First-principles data

r2SCAN gives the (11-1) surface of rubidium ozonide (P21/c) a surface energy γ of 0.16 J/m^2. r2SCAN predicts that InNb2O6 (C2/m) has a mass density of 5.41 g/cm³, an energy relative to competing phases of 109 meV atom⁻¹, an E_coh per atom of 6.10 eV/atom and a DOS at the Fermi level of 0.35 per eV per atom. r2SCAN gives VCo (Cmmm) (spin-paired calculation) a volume per atom of 11.4 Å³ per atom. a photodiode's simulation (drift-diffusion, with HSE06's gap and AMSET on r²SCAN's bands) gives scheelite-type silver pertechnetate (I41/a) a photodiode 3 dB bandwidth of 0.15 GHz, a η × f_3dB of 0.13 GHz, a photocurrent density at saturation of 29.2 A/cm² and a QE at 355 nm of 85 %. the Boltzmann equation for a metal (on r²SCAN's electron-phonon coupling, with PBEsol's spin-orbit correction) gives Mg2Tl (P-62m) a conduction-electron mean free path at room temperature calculated with r2SCAN plus any correction for spin-orbit interaction of 6.7 nm, a resistivity due to phonon scattering at room temperature, calculated with the r2SCAN functional and any correction for spin-orbit interaction of 26.84 μΩ-cm, a line resistivity at 8 nm linewidth and 300 K (square cross-section, r2SCAN with any spin-orbit coupling correction) of 21.3 μΩ-cm, a Drude transport lifetime τtr at room temperature of 7.56 fs, a resistivity anisotropy ρ_max/ρ_min (r2SCAN, with any spin-orbit correction) of 2.96 and a phonon-limited resistivity at room temperature along the most conductive direction (r2SCAN, with any spin-orbit correction) of 14.98 μΩ-cm. r²SCAN, from the optical spectrum gives Zr2Te3 (P-31c) a free-carrier plasma energy of 2.39 eV. DD-r²SCANH with spin-orbit coupling gives cubic boron arsenide (F-43m) a calculated band gap of 1.81 eV. In the lab, it shows a band gap of 1.82 eV (zincblende). r2SCAN gives BaGeS3 (P21/c) an enthalpy of formation of -1.34 eV/atom. r2SCAN gives ordered ZnSe0.25S0.75 (R3m) a max. principal κL (300 K, BTE, r2SCAN) of 19.40 W/mK. r2SCAN predicts that the (112) surface of Au2Cd3 (I4/mmm) (remark: perhaps lowered by a distortion) has a surface energy γ of 0.64 J/m^2. r2SCAN gives the (20-21) surface of SNAS (Sr3Al3NbSi2O14) a surface energy γ of 1.29 J/m^2. r2SCAN predicts that Y6VO12 (R-3) has a mass density of 5.16 g/cm³, an energy relative to competing phases of 99 meV atom⁻¹, an E_coh per atom of 6.82 eV/atom and a DOS at the Fermi level of 0.45 per eV per atom.